Relaxed structures from a DFT study of interstitial Ti in Al7BN8 (Cm)

They can include metastable forms and reference structures, such as a clean host or a free molecule. Learned potentials proposed many of the starting structures, and made any amorphous part.

A periodic cell (Al42B6N48Ti, charge +4), relaxed in r2SCAN with forces of up to 0.14 eV/Å left:
97
Lattice="9.7657 0 0.0055 4.8829 -9.1373 0.0027 -0.0177 0 -10.5579" pbc="T T T"
Al 9.725 -6.073 -10.543
Al 9.726 -0.016 -10.542
N 8.082 -3.043 -10.413
Al 2.593 -4.553 -9.842
Al 2.595 -1.546 -9.846
N 5.404 -4.55 -9.675
Al 7.235 -4.614 -9.737
N 5.403 -1.542 -9.68
Al 7.23 -1.472 -9.744
N 5.46 -7.665 -9.604
Al 7.34 -7.648 -9.629
N 10.341 -7.561 -9.601
Al 12.222 -7.582 -9.628
N 10.394 -4.541 -9.61
N 10.391 -1.552 -9.611
Ti 8.923 -3.031 -8.413
N 2.971 -4.549 -7.995
N 2.981 -1.582 -8.011
Al 4.869 -4.577 -7.897
Al 4.872 -1.523 -7.9
Al 9.796 -7.674 -7.841
Al 4.913 -7.558 -7.845
Al 10.867 -4.778 -7.837
N 7.772 -4.383 -7.822
N 7.77 -1.698 -7.83
Al 1.124 -1.313 -7.845
N 7.899 -7.649 -7.725
N 12.781 -7.579 -7.727
N 10.464 -3.043 -7.079
N 5.492 -6.042 -7.003
Al 7.334 -6 -6.953
Al 2.685 -3.057 -6.985
N 5.569 -3.049 -6.999
N 5.488 -0.054 -7.004
Al 7.331 -0.085 -6.954
N 5.797 -8.934 -6.9
N 10.673 -6.294 -6.897
B 7.114 -3.056 -6.872
B 7.278 -8.63 -6.708
B 12.165 -6.578 -6.722
N 7.869 -9.037 -5.374
N 12.752 -6.187 -5.374
N 7.798 -3.047 -5.425
Al 9.77 -9.128 -5.254
Al 4.887 -6.101 -5.257
N 3.113 -3.045 -5.254
Al 9.721 -3.045 -5.315
Al 4.953 -9.111 -5.214
N 7.979 -6.059 -5.246
Al 9.837 -6.117 -5.21
Al 4.979 -3.046 -5.203
N 7.979 -0.031 -5.248
Al 2.474 -4.563 -4.388
N 5.476 -4.598 -4.352
N 10.36 -4.543 -4.419
Al 2.472 -1.529 -4.387
N 5.475 -1.493 -4.353
N 10.359 -1.546 -4.419
Al 12.234 -7.706 -4.292
N 5.481 -7.587 -4.322
N 10.364 -7.64 -4.32
Al 7.352 -7.519 -4.288
Al 7.343 -4.588 -4.332
Al 7.343 -1.503 -4.334
Al 4.94 -7.634 -2.552
Al 4.959 -4.571 -2.579
Al 9.83 -4.595 -2.628
N 3.039 -4.462 -2.573
N 3.039 -1.631 -2.571
Al 4.959 -1.52 -2.578
Al 9.831 -1.496 -2.628
N 12.793 -7.771 -2.493
Al 9.825 -7.593 -2.55
N 7.912 -7.458 -2.492
N 7.923 -4.689 -2.499
N 7.925 -1.405 -2.5
B 2.49 -3.05 -1.858
N 10.606 -3.045 -1.864
Al 7.371 -9.121 -1.729
N 10.587 -9.125 -1.727
B 12.207 -9.117 -1.721
N 5.706 -6.101 -1.73
B 7.325 -6.112 -1.721
N 10.416 -6.068 -1.698
Al 12.255 -6.109 -1.727
N 5.579 -3.045 -1.729
Al 7.415 -3.046 -1.703
N 0.65 -0.022 -1.703
N 2.981 -3.049 -0.307
N 12.732 -9.125 -0.104
N 7.848 -6.102 -0.102
Al 4.873 -3.048 -0.065
Al 10.069 -3.049 -0.145
N 8.009 -9.102 0.002
Al 9.872 -9.088 0.001
Al 4.989 -6.14 -0.004
N 12.892 -6.129 0.002

A periodic cell (Al42B6N48Ti, charge +1, atomic moments summing to 0.8 μB), relaxed in r2SCAN with forces of up to 0.10 eV/Å left:
97
Lattice="9.7657 0 0.0055 4.8829 -9.1373 0.0027 -0.0177 0 -10.5579" pbc="T T T"
Al 4.875 -9.081 -10.53
N 8.08 -9.112 -10.493
Al 9.95 -9.111 -10.49
Al 9.759 -6.065 -10.528
Al 5.066 -6.033 -10.492
N 12.962 -6.034 -10.49
Al 9.949 -3.004 -10.541
Al 2.492 -4.557 -9.66
N 10.424 -4.562 -9.661
Al 2.493 -1.452 -9.66
N 10.426 -1.446 -9.661
N 5.513 -7.583 -9.585
Al 7.404 -7.616 -9.603
N 10.398 -7.561 -9.582
Al 12.288 -7.53 -9.599
Al 7.475 -4.494 -9.631
Al 7.475 -1.514 -9.63
N 5.503 -4.355 -9.498
N 5.503 -1.652 -9.497
B 6.036 -3.002 -8.605
N 8.149 -4.831 -7.962
N 8.15 -1.177 -7.963
Al 9.973 -4.631 -7.87
Al 9.974 -1.376 -7.87
N 7.931 -7.783 -7.752
Al 4.952 -7.573 -7.811
Al 9.834 -7.572 -7.808
Al 4.742 -4.668 -7.768
N 2.906 -4.648 -7.781
N 2.907 -1.359 -7.779
Al 4.742 -1.339 -7.767
N 12.814 -7.362 -7.748
N 5.408 -3.002 -7.166
Ti 7.688 -3.005 -7.123
N 10.435 -9.088 -6.953
Al 12.289 -8.993 -6.955
Al 7.406 -6.153 -6.959
N 5.551 -6.056 -6.956
N 10.279 -3.003 -6.971
B 7.324 -9.058 -6.941
N 5.745 -9.041 -6.937
N 10.627 -6.103 -6.936
B 12.207 -6.09 -6.938
Al 2.417 -3.005 -6.942
N 7.898 -9.097 -5.36
N 12.781 -6.05 -5.357
Al 5.001 -3.003 -5.269
Al 5.016 -9.086 -5.205
Al 9.788 -9.076 -5.222
N 12.905 -9.085 -5.216
Al 4.905 -6.068 -5.226
N 8.022 -6.061 -5.219
Al 9.899 -6.058 -5.203
N 3.115 -3.004 -5.243
N 7.93 -3.004 -5.074
Al 9.798 -3.003 -5.149
N 5.507 -4.54 -4.359
N 5.507 -1.467 -4.358
Al 7.403 -7.553 -4.317
N 10.406 -7.598 -4.3
Al 12.285 -7.593 -4.313
N 5.523 -7.545 -4.301
Al 7.394 -4.588 -4.277
Al 2.522 -4.508 -4.335
N 10.421 -4.526 -4.311
Al 2.521 -1.501 -4.335
N 10.42 -1.48 -4.311
Al 7.394 -1.42 -4.276
Al 4.98 -4.515 -2.576
Al 4.978 -1.491 -2.575
N 12.834 -7.689 -2.481
Al 4.982 -7.574 -2.528
Al 9.866 -7.571 -2.527
N 7.952 -7.458 -2.483
N 7.947 -4.693 -2.461
Al 9.867 -4.557 -2.539
N 3.071 -4.397 -2.495
N 3.069 -1.613 -2.495
Al 9.868 -1.449 -2.539
N 7.949 -1.316 -2.46
N 5.584 -9.08 -1.67
Al 7.426 -9.097 -1.666
N 10.614 -9.121 -1.69
B 12.265 -9.093 -1.677
B 7.382 -6.054 -1.68
N 10.466 -6.064 -1.669
N 5.732 -6.022 -1.692
Al 12.308 -6.05 -1.663
B 2.468 -3.005 -1.741
N 5.585 -3.003 -1.71
Al 7.437 -3.004 -1.699
N 10.625 -3.003 -1.742
N 12.748 -9.079 -0.115
N 7.866 -6.068 -0.117
N 2.988 -3.005 -0.118
Al 4.82 -3.004 -0.078
N 8.107 -3.004 -0.002

A periodic cell (Al42B6N48Ti, charge +2), relaxed in r2SCAN with forces of up to 0.20 eV/Å left:
97
Lattice="9.7657 0 0.0055 4.8829 -9.1373 0.0027 -0.0177 0 -10.5579" pbc="T T T"
Al 4.884 -9.069 -10.535
N 8.083 -9.121 -10.489
Al 9.951 -9.111 -10.494
Al 9.768 -6.076 -10.533
Al 5.067 -6.033 -10.497
N 12.965 -6.025 -10.487
N 8.083 -3.004 -10.547
Al 9.948 -3.004 -10.543
Al 2.482 -4.555 -9.66
N 10.407 -4.565 -9.653
Al 7.488 -4.511 -9.656
Al 2.483 -1.453 -9.659
Al 7.489 -1.498 -9.656
N 10.408 -1.442 -9.653
N 5.519 -7.577 -9.586
Al 7.407 -7.624 -9.606
N 10.404 -7.567 -9.582
Al 12.291 -7.522 -9.603
N 5.522 -4.341 -9.49
N 5.522 -1.667 -9.489
B 6 -3.002 -8.635
N 8.117 -4.744 -7.916
Al 9.986 -4.625 -7.863
Al 9.986 -1.382 -7.863
N 8.116 -1.265 -7.917
N 7.934 -7.769 -7.756
Al 4.959 -7.569 -7.813
Al 9.841 -7.577 -7.811
N 12.818 -7.377 -7.751
Al 4.743 -4.675 -7.766
N 2.911 -4.644 -7.78
N 2.912 -1.364 -7.779
Al 4.744 -1.332 -7.764
N 5.47 -3.003 -7.16
Ti 7.653 -3.004 -7.178
N 10.438 -9.089 -6.951
N 5.556 -6.055 -6.954
N 10.274 -3.003 -6.971
B 7.324 -9.054 -6.935
N 5.738 -9.042 -6.941
Al 12.288 -8.991 -6.94
Al 7.405 -6.156 -6.944
N 10.621 -6.103 -6.939
B 12.208 -6.094 -6.932
Al 2.416 -3.004 -6.938
N 7.893 -9.094 -5.364
N 12.776 -6.053 -5.362
Al 5.018 -9.083 -5.199
Al 9.785 -9.074 -5.219
N 12.907 -9.088 -5.214
Al 4.902 -6.07 -5.223
N 8.025 -6.058 -5.218
Al 9.901 -6.06 -5.197
N 3.114 -3.004 -5.244
Al 4.994 -3.003 -5.247
Al 9.79 -3.003 -5.151
N 7.909 -3.004 -5.132
N 5.509 -4.542 -4.361
N 5.508 -1.466 -4.36
N 10.407 -7.6 -4.298
Al 12.285 -7.596 -4.309
N 5.524 -7.543 -4.3
Al 7.403 -7.55 -4.312
Al 7.394 -4.587 -4.28
Al 2.518 -4.508 -4.334
N 10.415 -4.521 -4.314
Al 2.517 -1.5 -4.334
N 10.414 -1.484 -4.314
Al 7.394 -1.422 -4.279
Al 4.979 -4.516 -2.578
Al 4.978 -1.491 -2.577
N 12.835 -7.692 -2.476
Al 4.985 -7.574 -2.527
Al 9.869 -7.57 -2.525
N 7.954 -7.455 -2.479
N 7.949 -4.687 -2.463
Al 9.869 -4.557 -2.539
N 3.071 -4.395 -2.496
N 3.07 -1.614 -2.497
Al 9.87 -1.449 -2.538
N 7.95 -1.322 -2.462
N 5.588 -9.08 -1.67
Al 7.429 -9.099 -1.667
N 10.619 -9.123 -1.688
B 12.266 -9.092 -1.684
B 7.384 -6.055 -1.686
N 10.471 -6.063 -1.669
N 5.737 -6.02 -1.691
Al 12.312 -6.048 -1.664
B 2.466 -3.005 -1.745
N 5.585 -3.003 -1.712
Al 7.435 -3.005 -1.698
N 10.623 -3.003 -1.74
N 12.757 -9.073 -0.106
N 7.875 -6.074 -0.109
N 2.98 -3.004 -0.111
Al 4.811 -3.004 -0.091

A periodic cell (Al42B6N48Ti, charge +3, atomic moments summing to 0.7 μB), relaxed in r2SCAN with forces of up to 0.13 eV/Å left:
97
Lattice="9.7657 0 0.0055 4.8829 -9.1373 0.0027 -0.0177 0 -10.5579" pbc="T T T"
Al 4.896 -9.058 -10.542
N 8.087 -9.132 -10.488
Al 9.948 -9.101 -10.506
Al 9.779 -6.087 -10.54
N 3.204 -6.013 -10.491
Al 5.065 -6.043 -10.509
N 8.058 -3.004 -10.517
Al 9.938 -3.004 -10.541
Al 2.471 -4.552 -9.659
Al 7.52 -4.553 -9.686
Al 2.471 -1.456 -9.658
Al 7.52 -1.456 -9.686
N 5.523 -7.572 -9.584
Al 7.409 -7.637 -9.605
N 10.407 -7.572 -9.581
Al 12.293 -7.509 -9.602
N 10.389 -4.568 -9.648
N 10.389 -1.44 -9.648
N 5.545 -4.314 -9.478
N 5.545 -1.693 -9.476
B 5.86 -3.002 -8.677
N 8.077 -4.703 -7.91
Al 9.972 -4.621 -7.86
Al 9.971 -1.385 -7.86
N 8.076 -1.305 -7.911
N 7.935 -7.764 -7.758
Al 4.96 -7.57 -7.813
Al 9.842 -7.575 -7.81
N 12.819 -7.382 -7.754
Al 4.735 -4.699 -7.756
N 2.908 -4.641 -7.783
N 2.91 -1.366 -7.781
Al 4.736 -1.307 -7.754
N 5.505 -3.003 -7.189
Ti 7.681 -3.003 -7.082
N 10.257 -3.003 -6.965
B 7.321 -9.052 -6.933
N 10.44 -9.082 -6.947
N 5.731 -9.046 -6.945
Al 12.285 -8.989 -6.935
Al 7.402 -6.157 -6.938
N 5.557 -6.061 -6.95
N 10.613 -6.097 -6.943
B 12.204 -6.095 -6.931
Al 2.408 -3.004 -6.942
N 7.893 -9.093 -5.37
N 12.775 -6.053 -5.368
N 3.115 -3.004 -5.253
Al 5.023 -9.083 -5.198
Al 9.784 -9.071 -5.217
N 12.913 -9.091 -5.215
Al 4.902 -6.074 -5.22
N 8.03 -6.054 -5.219
Al 9.906 -6.061 -5.196
Al 4.983 -3.004 -5.233
N 7.922 -3.004 -5.13
Al 9.819 -3.003 -5.136
N 5.515 -4.54 -4.367
N 5.515 -1.467 -4.366
N 10.41 -7.601 -4.3
Al 12.288 -7.596 -4.31
N 5.527 -7.543 -4.302
Al 7.405 -7.55 -4.313
Al 7.397 -4.6 -4.267
Al 2.521 -4.512 -4.336
N 10.419 -4.525 -4.31
Al 2.52 -1.497 -4.336
N 10.418 -1.482 -4.309
Al 7.398 -1.409 -4.267
Al 4.981 -4.519 -2.584
Al 4.979 -1.488 -2.584
N 12.841 -7.695 -2.478
Al 4.991 -7.575 -2.531
Al 9.875 -7.569 -2.53
N 7.96 -7.453 -2.481
N 7.956 -4.685 -2.454
Al 9.876 -4.56 -2.535
N 3.073 -4.394 -2.499
N 3.071 -1.616 -2.5
Al 9.877 -1.447 -2.534
N 7.957 -1.325 -2.454
N 5.596 -9.079 -1.671
Al 7.435 -9.099 -1.671
N 10.625 -9.125 -1.69
B 12.271 -9.082 -1.692
B 7.388 -6.066 -1.694
N 10.479 -6.065 -1.67
N 5.743 -6.018 -1.693
Al 12.318 -6.048 -1.669
B 2.464 -3.005 -1.749
N 5.589 -3.003 -1.725
Al 7.435 -3.005 -1.692
N 10.619 -3.003 -1.735
N 12.767 -9.051 -0.111
N 7.884 -6.097 -0.114
N 2.971 -3.004 -0.108
Al 4.796 -3.004 -0.126

A periodic cell (Al42B6N48Ti, charge +4), relaxed in r2SCAN with forces of up to 0.22 eV/Å left:
97
Lattice="9.7657 0 0.0055 4.8829 -9.1373 0.0027 -0.0177 0 -10.5579" pbc="T T T"
Al 4.898 -9.051 -10.545
Al 9.943 -9.085 -10.521
Al 5.059 -6.059 -10.524
Al 9.781 -6.094 -10.543
N 3.204 -6.007 -10.489
N 8.044 -3.004 -10.501
Al 9.933 -3.004 -10.541
N 3.205 0 -10.489
Al 2.46 -4.551 -9.662
Al 7.543 -4.566 -9.696
Al 2.46 -1.456 -9.662
Al 7.543 -1.443 -9.696
N 5.524 -7.571 -9.584
Al 7.408 -7.642 -9.603
N 10.408 -7.572 -9.581
Al 12.292 -7.503 -9.6
N 10.372 -4.569 -9.643
N 10.373 -1.438 -9.643
N 5.534 -4.292 -9.488
N 5.534 -1.716 -9.487
B 5.682 -3.003 -8.743
N 8.045 -4.658 -7.893
Al 9.964 -4.622 -7.859
N 8.043 -1.351 -7.893
Al 9.964 -1.384 -7.859
N 7.935 -7.763 -7.759
Al 4.96 -7.575 -7.815
Al 9.842 -7.57 -7.812
N 12.819 -7.383 -7.755
N 2.906 -4.637 -7.784
N 2.909 -1.371 -7.784
Al 4.733 -4.724 -7.749
Al 4.734 -1.283 -7.748
N 5.566 -3.003 -7.257
Ti 7.769 -3.004 -6.962
N 5.726 -9.052 -6.946
B 7.318 -9.051 -6.93
N 10.444 -9.072 -6.946
Al 12.283 -8.987 -6.932
Al 7.4 -6.16 -6.935
N 5.561 -6.071 -6.95
N 10.609 -6.092 -6.944
B 12.201 -6.095 -6.927
Al 2.403 -3.004 -6.944
N 10.227 -3.003 -6.948
N 7.895 -9.094 -5.374
N 12.778 -6.052 -5.372
N 3.121 -3.003 -5.261
Al 5.029 -9.078 -5.195
Al 9.787 -9.062 -5.219
N 12.919 -9.093 -5.218
Al 4.904 -6.082 -5.222
N 8.037 -6.052 -5.221
Al 9.912 -6.066 -5.193
Al 4.98 -3.004 -5.217
N 7.951 -3.005 -5.096
Al 9.867 -3.004 -5.098
N 5.526 -4.542 -4.38
N 5.526 -1.465 -4.38
Al 7.41 -7.551 -4.315
N 10.416 -7.602 -4.298
Al 12.293 -7.594 -4.312
N 5.534 -7.542 -4.3
Al 2.529 -4.517 -4.334
N 10.43 -4.535 -4.3
Al 2.528 -1.491 -4.334
N 10.429 -1.471 -4.301
Al 7.403 -4.622 -4.247
Al 7.404 -1.386 -4.247
Al 4.984 -4.525 -2.597
Al 4.984 -1.482 -2.596
N 12.842 -7.696 -2.478
Al 4.993 -7.578 -2.533
Al 9.876 -7.566 -2.531
N 7.96 -7.451 -2.481
Al 9.881 -4.564 -2.528
N 3.079 -4.392 -2.501
N 3.077 -1.617 -2.501
Al 9.882 -1.443 -2.527
N 7.961 -4.686 -2.445
N 7.962 -1.323 -2.444
B 2.455 -3.005 -1.757
N 5.595 -3.003 -1.754
N 5.6 -9.076 -1.669
Al 7.437 -9.099 -1.671
N 10.629 -9.125 -1.696
B 12.272 -9.076 -1.694
B 7.389 -6.072 -1.697
N 10.483 -6.068 -1.667
N 5.746 -6.018 -1.699
Al 12.32 -6.047 -1.669
Al 7.438 -3.004 -1.688
N 10.613 -3.003 -1.735
Al 4.767 -3.004 -0.188
N 12.765 -9.044 -0.106
N 7.882 -6.104 -0.109
N 2.954 -3.004 -0.113

A periodic cell (Al105B15N120Ti, charge +4), relaxed in r2SCAN with forces of up to 0.12 eV/Å left:
241
Lattice="9.7746 -9.1373 5.2844 -9.7746 -9.1373 -5.2844 4.8652 -9.1373 -10.5552" pbc="T T T"
N -1.891 -19.848 -13.279
Al -4.857 -16.667 -13.151
Al 0.077 -16.736 -13.125
Al 0.076 -13.684 -13.136
N -1.855 -16.789 -13.003
N 0.756 -21.323 -12.314
N 0.609 -18.281 -12.29
N -4.248 -15.189 -12.274
N 0.814 -15.218 -12.282
Al -2.416 -15.112 -12.237
B -2.485 -17.762 -12.008
N 2.933 -21.327 -10.687
N -1.905 -18.17 -10.656
N 2.992 -15.278 -10.739
N -1.929 -12.185 -10.68
Al 4.846 -21.322 -10.558
Al 0.005 -18.248 -10.556
Al -4.912 -15.212 -10.559
Al -0.054 -12.187 -10.558
N 3.114 -24.378 -10.54
Al 0.153 -21.323 -10.528
N 3.117 -18.283 -10.549
N -1.782 -15.2 -10.516
Al 0.077 -15.232 -10.538
Al 4.873 -9.143 -10.54
N 3.228 -12.197 -10.39
Al 2.401 -13.819 -9.784
Al 2.471 -22.887 -9.651
N 0.582 -19.757 -9.65
Al 2.472 -19.768 -9.653
Al 2.483 -16.806 -9.658
N -4.283 -13.725 -9.65
Al 2.381 -10.632 -9.692
N 5.491 -25.927 -9.619
N 5.47 -22.819 -9.637
N 5.474 -19.825 -9.637
N 0.609 -16.756 -9.637
N -4.295 -16.704 -9.617
N 5.493 -16.711 -9.615
Al -2.42 -16.645 -9.565
Al -2.415 -13.713 -9.627
N 0.583 -13.677 -9.63
N 5.576 -13.679 -9.634
N 0.555 -10.691 -9.629
N 5.547 -10.672 -9.617
Ti 4.028 -12.326 -8.38
N 3.147 -13.849 -8.019
N 7.899 -13.671 -8.004
Al 4.923 -22.836 -7.864
Al 0.053 -19.804 -7.867
Al 4.922 -19.819 -7.865
Al 4.912 -16.856 -7.865
Al 0.07 -16.733 -7.855
Al 6.032 -13.956 -7.853
Al -4.817 -13.699 -7.884
N -6.735 -10.768 -7.861
Al -4.819 -10.66 -7.886
Al 0 -10.607 -7.854
N 3.01 -22.976 -7.81
N 7.93 -22.686 -7.803
N 7.93 -19.966 -7.802
Al 9.849 -19.828 -7.849
N 3.01 -19.689 -7.815
N 3.024 -16.934 -7.813
Al 9.861 -16.774 -7.837
N -1.844 -16.609 -7.768
N -1.841 -13.818 -7.79
Al 0.06 -13.712 -7.839
N -1.878 -10.527 -7.794
Al 6.003 -10.471 -7.842
N 3.028 -7.495 -7.813
N 7.932 -16.729 -7.716
N 2.882 -10.87 -7.747
B -7.266 -12.177 -7.136
N 5.602 -12.215 -7.081
N 0.634 -21.321 -7.018
Al 2.471 -21.327 -7
N 5.698 -21.327 -7.022
B 7.327 -21.326 -7.012
N 10.463 -21.324 -6.95
Al 7.359 -18.402 -6.953
N 0.805 -18.274 -7.028
B 2.435 -18.299 -7.011
N 5.528 -18.331 -6.99
N 10.593 -18.296 -6.992
Al 2.508 -15.312 -7.008
N -4.062 -15.225 -7.025
B -2.437 -15.227 -6.982
N 0.674 -15.213 -6.993
N 10.388 -15.228 -7.002
N -4.221 -12.18 -7.047
Al -2.394 -12.179 -6.987
Al 7.606 -12.196 -6.981
N -4.077 -9.129 -7.025
B -2.455 -9.13 -6.985
N 0.65 -9.131 -6.987
Al 2.483 -9.086 -6.971
N 5.814 -15.466 -6.899
N 0.74 -12.132 -6.938
N 5.796 -8.938 -6.907
B 7.297 -15.769 -6.711
B 2.182 -11.841 -6.724
N -6.74 -12.172 -5.589
N 2.962 -18.268 -5.421
N 12.753 -18.286 -5.377
N 7.871 -15.337 -5.367
N -1.923 -15.23 -5.391
N 2.919 -12.127 -5.415
N -1.934 -9.132 -5.395
N 2.966 -6.093 -5.42
N 3.123 -21.32 -5.285
Al 4.997 -21.322 -5.269
Al 0.113 -18.269 -5.274
Al 4.857 -18.29 -5.277
Al 9.853 -18.274 -5.254
Al 9.78 -15.258 -5.269
Al -0.023 -15.229 -5.277
N 3.113 -15.211 -5.281
Al -4.825 -12.177 -5.339
Al 4.857 -12.169 -5.316
N -6.625 -9.092 -5.296
Al -4.745 -9.104 -5.279
Al -0.036 -9.124 -5.269
N 3.114 -9.132 -5.258
Al 0.108 -6.091 -5.271
N 7.989 -18.302 -5.233
Al 4.966 -15.255 -5.213
N -1.816 -12.178 -5.241
Al 0.029 -12.175 -5.181
N 8.027 -12.185 -5.243
Al 4.971 -9.104 -5.207
Al -7.12 -10.672 -4.567
N 0.602 -19.818 -4.391
Al 2.482 -19.825 -4.41
N 5.484 -19.778 -4.369
Al 7.349 -19.79 -4.351
Al -2.399 -16.795 -4.362
N 0.595 -16.725 -4.361
Al 2.473 -16.72 -4.38
Al 12.252 -16.72 -4.364
N 10.357 -13.75 -4.363
N -4.302 -13.686 -4.394
Al -2.415 -13.684 -4.363
N 0.576 -13.727 -4.351
Al 2.443 -13.741 -4.366
N 5.477 -13.668 -4.408
Al 7.365 -13.693 -4.362
N -4.306 -10.672 -4.39
Al -2.421 -10.677 -4.361
N 5.491 -10.685 -4.401
Al 7.375 -10.672 -4.361
Al -7.27 -7.623 -4.367
N -4.299 -7.568 -4.354
Al -2.409 -7.57 -4.372
N 0.596 -7.632 -4.358
Al 2.472 -7.625 -4.369
N 0.603 -4.544 -4.391
Al 2.482 -4.535 -4.406
Al 7.347 -16.859 -4.279
N 5.472 -16.795 -4.334
N 10.378 -16.75 -4.348
N 0.579 -10.621 -4.339
Al 2.45 -10.573 -4.304
Al 0.064 -16.767 -2.578
Al 9.833 -16.755 -2.569
Al 4.929 -16.735 -2.564
Al -4.819 -13.725 -2.622
Al 0.048 -13.698 -2.566
Al 4.94 -13.707 -2.594
Al 9.823 -13.697 -2.583
Al 0.042 -10.664 -2.557
Al -4.83 -10.648 -2.62
Al 4.955 -10.649 -2.586
Al 0.063 -7.599 -2.578
Al 4.94 -7.622 -2.561
Al 0.079 -4.598 -2.626
N 3.042 -4.454 -2.573
N -1.858 -16.891 -2.512
N 7.919 -16.884 -2.484
N 3.019 -16.608 -2.539
N 3.023 -13.821 -2.543
N -1.875 -13.582 -2.523
N 7.905 -13.59 -2.536
N -1.877 -10.792 -2.522
N 7.908 -10.772 -2.534
N 3.036 -10.529 -2.51
N 3.028 -7.749 -2.532
N -1.86 -7.493 -2.536
N -1.832 -4.687 -2.512
N 5.699 -12.181 -1.753
N 0.854 -3.042 -1.845
N 0.657 -18.284 -1.704
Al 2.498 -18.254 -1.742
Al -2.398 -15.231 -1.707
N 0.81 -15.232 -1.737
B 2.437 -15.227 -1.729
N 5.527 -15.216 -1.723
Al 7.367 -15.223 -1.694
N 10.582 -15.226 -1.74
B 12.204 -15.206 -1.713
B -2.449 -12.187 -1.729
N 0.641 -12.181 -1.718
Al 2.484 -12.183 -1.704
B 7.323 -12.181 -1.726
Al -2.402 -9.143 -1.714
N 0.815 -9.129 -1.731
B 2.444 -9.131 -1.712
N 5.536 -9.139 -1.717
Al 7.378 -9.135 -1.691
B -2.418 -6.12 -1.746
N 0.664 -6.08 -1.712
Al 2.503 -6.106 -1.739
Al -2.339 -3.048 -1.691
N 2.971 -15.219 -0.12
N 7.857 -12.181 -0.136
N 2.976 -9.141 -0.11
Al 0.326 -3.033 -0.119
Al 0.131 -15.231 0.019
Al 4.871 -15.206 -0.001
N 8.008 -15.222 0.027
N 3.136 -12.184 0.012
Al 5.012 -12.182 0.015
Al 9.755 -12.181 -0.019
Al 4.878 -9.154 0.004
Al 0.133 -9.137 0.022
N 8.012 -9.142 0.032
Al 0.018 -6.088 0.006
N 3.156 -6.13 -0.01
Al 5.039 -6.12 0.005
Al 2.669 -4.54 0.707
Al 2.49 -13.662 0.907
N 5.503 -13.72 0.926
Al 7.38 -13.725 0.908
Al 2.493 -10.706 0.908
N 5.504 -10.644 0.929
Al 7.381 -10.638 0.911
N 5.486 -7.655 0.934
Al 2.51 -7.6 0.924
Al 9.853 -10.627 2.658
N 7.941 -10.546 2.782
B 7.349 -9.141 3.556
